Relaxed structures from a DFT study of the step N-H* + B2H6 → N-B2H5* + H2 on β-Si3N4(0001) with 6.0 NH2 and 6.0 NH per nm²

They can include metastable forms, forms that only their symmetry keeps from distorting, and reference structures, such as a clean host or a free molecule. Many lattices were held, and may come from another functional. Learned potentials proposed many of the starting structures, and made any amorphous part.

A slab (2 B, 49 H, 69 N and 45 Si atoms), relaxed in r2SCAN+rVV10 with the first 60 atoms held:
165
Lattice="13.1581 0 0 -6.5791 11.3953 0 0 0 21" pbc="T T F"
H 10.907 0.976 4.75
H 6.859 1.361 4.75
H 1.971 1.461 4.75
H 4.328 4.775 4.75
H 0.28 5.159 4.75
H 8.55 5.26 4.75
H -2.251 8.573 4.75
H 6.859 8.958 4.75
H 1.971 9.058 4.75
H 4.546 1.866 5.11
H -0.657 2.727 5.11
H 9.269 3.005 5.109
H -2.033 5.664 5.11
H 5.922 6.525 5.11
H 2.689 6.803 5.109
H 4.546 9.463 5.11
H -0.657 10.323 5.11
H -3.89 10.602 5.109
N 8.772 0 5.947
Si 10.487 0.212 5.947
Si 7.731 1.379 5.947
Si 1.52 2.207 5.947
N -0.203 2.392 5.947
N 4.609 2.426 5.947
N 8.752 2.779 5.947
N 2.193 3.798 5.947
Si 3.908 4.011 5.947
Si 1.152 5.177 5.947
Si 8.099 6.006 5.947
N -1.97 6.225 5.947
N 6.376 6.191 5.947
N 2.173 6.577 5.947
N -4.386 7.597 5.947
Si -2.672 7.809 5.947
Si 7.731 8.975 5.947
Si 1.52 9.804 5.947
N -0.203 9.989 5.947
N 4.609 10.023 5.947
N -4.406 10.375 5.947
N 4.386 0 7.399
N 10.985 1.02 7.399
N 1.97 1.372 7.399
N 6.783 1.406 7.399
Si 5.059 1.591 7.399
Si -1.152 2.42 7.399
Si 9.251 3.586 7.399
N -2.193 3.799 7.399
N 4.406 4.818 7.399
N 0.203 5.205 7.399
N 8.549 5.171 7.399
Si -1.52 5.389 7.399
Si 5.427 6.218 7.399
Si 2.672 7.384 7.399
N 4.386 7.597 7.399
N -2.173 8.617 7.399
N 1.97 8.969 7.399
N 6.782 9.003 7.399
Si 5.059 9.188 7.399
Si -1.152 10.017 7.399
Si -3.908 11.183 7.399
N -0.221 2.391 8.845
N 4.619 2.413 8.844
N 8.761 2.792 8.844
N -1.96 6.212 8.844
N 6.361 6.189 8.843
N 2.181 6.592 8.844
N -0.219 9.985 8.845
N 4.614 10.011 8.845
N -4.4 10.39 8.843
Si 10.491 0.203 8.853
Si 7.738 1.391 8.853
Si 1.504 2.208 8.851
N 2.192 3.799 8.879
Si 3.914 3.997 8.85
Si 1.158 5.189 8.851
Si 8.086 6.006 8.851
N -4.385 7.596 8.876
Si -2.665 7.797 8.851
Si 7.74 8.986 8.85
Si 1.505 9.804 8.851
N 2.192 11.393 8.883
N 10.981 1.006 10.306
N 1.951 1.379 10.304
N 6.797 1.418 10.306
Si 5.078 1.586 10.305
Si -1.165 2.409 10.307
Si 9.247 3.603 10.306
N 4.409 4.802 10.303
N 0.218 5.227 10.307
N 8.531 5.175 10.304
Si -1.505 5.39 10.308
Si 5.42 6.203 10.304
Si 2.677 7.397 10.3
N -2.173 8.601 10.304
N 1.95 8.969 10.315
N 6.797 9.011 10.303
Si 5.08 9.184 10.3
Si -1.172 10.006 10.301
Si -3.915 11.201 10.304
N 4.382 0.002 10.393
N -2.192 3.802 10.399
N 4.391 7.597 10.396
N -0.156 2.426 11.685
N 4.567 2.452 11.684
N 8.752 2.725 11.685
N 6.422 6.215 11.686
N -2.014 6.26 11.687
N 2.2 6.516 11.695
Si 1.518 9.839 11.75
N -0.169 10.024 11.682
N 4.566 10.061 11.67
N -4.412 10.328 11.685
Si 10.477 0.235 11.778
Si 7.716 1.372 11.779
Si 1.538 2.21 11.769
Si 3.902 4.019 11.766
Si 1.145 5.157 11.769
Si 8.118 6.006 11.769
Si -2.685 7.83 11.772
Si 7.724 8.963 11.768
N 8.77 0.001 11.943
N 2.196 3.8 11.926
N 8.767 7.597 11.926
H 2.999 6.387 12.325
H 4.167 1.82 12.378
H 9.502 2.688 12.377
H -0.498 3.098 12.372
H -2.419 5.626 12.378
H 6.073 6.886 12.371
H -3.655 10.282 12.37
H -0.522 10.681 12.378
H 4.399 9.454 12.464
H 1.772 7.864 12.865
N 10.916 1.14 13.175
N 6.722 1.303 13.177
N 2.101 1.383 13.175
N 4.331 4.934 13.163
N 0.148 5.107 13.175
N 8.68 5.177 13.173
N -2.269 8.739 13.176
N 1.856 8.843 13.183
N 6.731 8.899 13.181
H 1.796 0.43 13.317
H 11.895 1.358 13.303
H 8.369 4.228 13.324
H 5.306 5.151 13.318
H -0.505 5.868 13.306
H 6.069 2.05 13.361
H -1.296 8.926 13.373
H 6.157 9.697 13.414
H 10.493 0.806 14.031
H 7.151 0.941 14.017
H 2.055 1.92 14.03
H 3.862 4.675 14.02
H 0.656 4.921 14.031
H 8.658 5.717 14.028
H -2.748 8.445 14.018
H 7.204 8.553 14.006
B 2.924 8.969 14.291
H 3.529 10.003 14.324
H 3.51 7.951 14.531
B 1.062 9.08 14.496
H 0.586 10.174 14.616
H 0.431 8.132 14.873
H 2.096 9.095 15.346

A slab (2 B, 49 H, 69 N and 45 Si atoms), relaxed in rev-vdW-DF2 with the first 60 atoms held:
165
Lattice="13.1581 0 0 -6.5791 11.3953 0 0 0 21" pbc="T T F"
H 10.907 0.976 4.75
H 6.859 1.361 4.75
H 1.971 1.461 4.75
H 4.328 4.775 4.75
H 0.28 5.159 4.75
H 8.55 5.26 4.75
H -2.251 8.573 4.75
H 6.859 8.958 4.75
H 1.971 9.058 4.75
H 4.546 1.866 5.11
H -0.657 2.727 5.11
H 9.269 3.005 5.109
H -2.033 5.664 5.11
H 5.922 6.525 5.11
H 2.689 6.803 5.109
H 4.546 9.463 5.11
H -0.657 10.323 5.11
H -3.89 10.602 5.109
N 8.772 0 5.947
Si 10.487 0.212 5.947
Si 7.731 1.379 5.947
Si 1.52 2.207 5.947
N -0.203 2.392 5.947
N 4.609 2.426 5.947
N 8.752 2.779 5.947
N 2.193 3.798 5.947
Si 3.908 4.011 5.947
Si 1.152 5.177 5.947
Si 8.099 6.006 5.947
N -1.97 6.225 5.947
N 6.376 6.191 5.947
N 2.173 6.577 5.947
N -4.386 7.597 5.947
Si -2.672 7.809 5.947
Si 7.731 8.975 5.947
Si 1.52 9.804 5.947
N -0.203 9.989 5.947
N 4.609 10.023 5.947
N -4.406 10.375 5.947
N 4.386 0 7.399
N 10.985 1.02 7.399
N 1.97 1.372 7.399
N 6.783 1.406 7.399
Si 5.059 1.591 7.399
Si -1.152 2.42 7.399
Si 9.251 3.586 7.399
N -2.193 3.799 7.399
N 4.406 4.818 7.399
N 0.203 5.205 7.399
N 8.549 5.171 7.399
Si -1.52 5.389 7.399
Si 5.427 6.218 7.399
Si 2.672 7.384 7.399
N 4.386 7.597 7.399
N -2.173 8.617 7.399
N 1.97 8.969 7.399
N 6.782 9.003 7.399
Si 5.059 9.188 7.399
Si -1.152 10.017 7.399
Si -3.908 11.183 7.399
Si 10.494 0.21 8.869
Si 7.731 1.39 8.87
Si 1.509 2.203 8.868
N -0.22 2.394 8.857
N 4.617 2.413 8.856
N 8.763 2.79 8.857
N 2.192 3.8 8.898
Si 3.916 4.004 8.867
Si 1.151 5.188 8.868
Si 8.091 6.001 8.868
N -1.961 6.212 8.857
N 6.361 6.191 8.855
N 2.182 6.591 8.857
N -4.385 7.596 8.895
Si -2.663 7.803 8.867
Si 7.733 8.985 8.866
Si 1.509 9.798 8.868
N -0.219 9.987 8.857
N 4.613 10.01 8.857
N -4.399 10.389 8.856
N 2.191 11.393 8.902
N 10.986 1.006 10.336
N 1.947 1.375 10.334
N 6.797 1.424 10.337
Si 5.072 1.592 10.331
Si -1.156 2.412 10.333
Si 9.245 3.594 10.333
N 4.413 4.8 10.333
N 0.217 5.232 10.337
N 8.527 5.172 10.334
Si -1.511 5.397 10.335
Si 5.429 6.205 10.33
Si 2.674 7.388 10.327
N -2.169 8.6 10.334
N 1.946 8.966 10.346
N 6.796 9.016 10.332
Si 5.074 9.19 10.325
Si -1.163 10.009 10.327
Si -3.918 11.193 10.33
N 4.382 0.002 10.415
N -2.192 3.802 10.422
N 4.391 7.596 10.42
N -0.161 2.429 11.732
N 4.567 2.446 11.731
N 8.757 2.729 11.734
N 6.417 6.218 11.734
N -2.013 6.255 11.736
N 2.205 6.518 11.743
N -0.173 10.028 11.729
N 4.563 10.057 11.715
N -4.407 10.331 11.732
Si 10.482 0.243 11.823
Si 7.707 1.375 11.826
Si 1.54 2.201 11.815
Si 3.908 4.024 11.812
Si 1.137 5.157 11.815
Si 8.12 5.998 11.814
Si -2.68 7.837 11.818
Si 7.716 8.965 11.812
Si 1.522 9.833 11.796
N 8.77 0.004 11.994
N 2.196 3.799 11.976
N 8.767 7.597 11.975
H 4.145 1.803 12.418
H 9.527 2.676 12.419
H -0.5 3.126 12.413
H -2.442 5.611 12.419
H 3.02 6.377 12.369
H 6.071 6.914 12.41
H -3.63 10.27 12.41
H -0.526 10.712 12.417
H 4.384 9.436 12.508
H 1.776 7.846 12.916
N 10.918 1.159 13.231
N 6.704 1.294 13.232
N 2.117 1.372 13.23
N 4.332 4.952 13.217
N 0.132 5.096 13.231
N 8.697 5.169 13.229
N -2.272 8.761 13.231
N 1.858 8.833 13.244
N 6.715 8.891 13.236
H 1.817 0.408 13.371
H 11.904 1.388 13.354
H 6.04 2.043 13.419
H 8.392 4.207 13.379
H 5.314 5.18 13.37
H -0.534 5.858 13.361
H -1.292 8.956 13.43
H 6.134 9.695 13.472
H 10.499 0.807 14.093
H 7.141 0.926 14.078
H 2.062 1.917 14.092
H 3.861 4.683 14.081
H 0.649 4.914 14.093
H 8.666 5.716 14.09
H -2.754 8.454 14.078
H 7.201 8.547 14.066
B 2.932 8.961 14.352
H 3.543 10 14.385
H 3.523 7.936 14.594
B 1.062 9.074 14.56
H 0.585 10.176 14.682
H 0.425 8.122 14.94
H 2.101 9.088 15.411

A slab (2 B, 49 H, 69 N and 45 Si atoms), relaxed in PBEsol with the first 60 atoms held:
165
Lattice="13.1581 0 0 -6.5791 11.3953 0 0 0 21" pbc="T T F"
H 10.907 0.976 4.75
H 6.859 1.361 4.75
H 1.971 1.461 4.75
H 4.328 4.775 4.75
H 0.28 5.159 4.75
H 8.55 5.26 4.75
H -2.251 8.573 4.75
H 6.859 8.958 4.75
H 1.971 9.058 4.75
H 4.546 1.866 5.11
H -0.657 2.727 5.11
H 9.269 3.005 5.109
H -2.033 5.664 5.11
H 5.922 6.525 5.11
H 2.689 6.803 5.109
H 4.546 9.463 5.11
H -0.657 10.323 5.11
H -3.89 10.602 5.109
N 8.772 0 5.947
Si 10.487 0.212 5.947
Si 7.731 1.379 5.947
Si 1.52 2.207 5.947
N -0.203 2.392 5.947
N 4.609 2.426 5.947
N 8.752 2.779 5.947
N 2.193 3.798 5.947
Si 3.908 4.011 5.947
Si 1.152 5.177 5.947
Si 8.099 6.006 5.947
N -1.97 6.225 5.947
N 6.376 6.191 5.947
N 2.173 6.577 5.947
N -4.386 7.597 5.947
Si -2.672 7.809 5.947
Si 7.731 8.975 5.947
Si 1.52 9.804 5.947
N -0.203 9.989 5.947
N 4.609 10.023 5.947
N -4.406 10.375 5.947
N 4.386 0 7.399
N 10.985 1.02 7.399
N 1.97 1.372 7.399
N 6.783 1.406 7.399
Si 5.059 1.591 7.399
Si -1.152 2.42 7.399
Si 9.251 3.586 7.399
N -2.193 3.799 7.399
N 4.406 4.818 7.399
N 0.203 5.205 7.399
N 8.549 5.171 7.399
Si -1.52 5.389 7.399
Si 5.427 6.218 7.399
Si 2.672 7.384 7.399
N 4.386 7.597 7.399
N -2.173 8.617 7.399
N 1.97 8.969 7.399
N 6.782 9.003 7.399
Si 5.059 9.188 7.399
Si -1.152 10.017 7.399
Si -3.908 11.183 7.399
N 6.364 6.194 8.849
N -0.216 9.99 8.85
N -4.398 10.385 8.85
Si 10.492 0.21 8.862
Si 7.731 1.389 8.863
Si 1.51 2.204 8.861
N -0.218 2.396 8.852
N 4.613 2.415 8.85
N 8.763 2.786 8.85
N 2.192 3.8 8.896
Si 3.915 4.005 8.86
Si 1.151 5.187 8.862
Si 8.091 6.001 8.861
N -1.966 6.212 8.85
N 2.183 6.587 8.852
N -4.385 7.595 8.894
Si -2.664 7.803 8.86
Si 7.735 8.983 8.859
Si 1.511 9.799 8.862
N 4.609 10.012 8.85
N 2.191 11.393 8.901
N 10.996 1.006 10.323
N 1.944 1.368 10.32
N 6.789 1.431 10.321
Si 5.064 1.595 10.324
Si -1.153 2.417 10.325
Si 9.247 3.585 10.325
N 4.421 4.805 10.318
N 0.209 5.239 10.323
N 8.524 5.161 10.32
Si -1.519 5.396 10.325
Si 5.432 6.212 10.321
Si 2.676 7.383 10.319
N -2.16 8.603 10.318
N 1.944 8.958 10.332
N 6.791 9.022 10.316
Si 5.069 9.19 10.314
Si -1.161 10.016 10.316
Si -3.915 11.188 10.321
N 4.381 0.004 10.405
N -2.193 3.801 10.414
N 4.391 7.598 10.412
N -0.157 2.448 11.725
N 4.547 2.444 11.723
N 8.77 2.711 11.724
N -2.037 6.248 11.724
N 6.423 6.24 11.724
N 2.208 6.519 11.74
N -0.171 10.046 11.714
N 4.554 10.054 11.703
N -4.392 10.318 11.723
Si 10.476 0.242 11.798
Si 7.707 1.364 11.799
Si 1.544 2.209 11.789
Si 3.902 4.03 11.786
Si 1.136 5.159 11.791
Si 8.125 6.004 11.788
Si -2.682 7.839 11.791
Si 7.717 8.962 11.787
Si 1.52 9.83 11.774
N 2.195 3.805 11.957
N 8.768 7.6 11.96
N 2.191 11.394 11.974
H 3.042 6.318 12.338
H 4.029 1.811 12.365
H 9.576 2.577 12.368
H -0.444 3.216 12.363
H -2.56 5.615 12.362
H 6.129 7.011 12.355
H -3.58 10.176 12.359
H -0.471 10.802 12.361
H 4.29 9.424 12.468
H 1.836 7.83 12.866
H 1.921 0.359 13.208
N 10.914 1.193 13.171
N 6.671 1.259 13.169
N 2.154 1.356 13.164
H 11.893 1.491 13.211
H 8.493 4.152 13.213
N 4.331 5 13.151
N 0.093 5.078 13.167
N 8.732 5.146 13.162
H 5.309 5.297 13.208
H -0.647 5.786 13.196
N -2.268 8.796 13.172
N 1.873 8.827 13.205
N 6.69 8.866 13.181
H 5.94 1.963 13.28
H -1.288 9.065 13.29
H 6.045 9.639 13.355
H 7.088 0.945 14.046
H 7.174 8.594 14.037
H 10.571 0.832 14.063
H 2.038 1.827 14.062
H 3.948 4.711 14.052
H 0.569 4.987 14.065
H 8.635 5.62 14.061
H -2.669 8.467 14.051
B 2.918 9.02 14.321
H 3.498 10.083 14.329
B 1.065 9.064 14.503
H 3.546 8.025 14.601
H 0.544 10.154 14.595
H 0.463 8.1 14.915
H 2.087 9.148 15.373
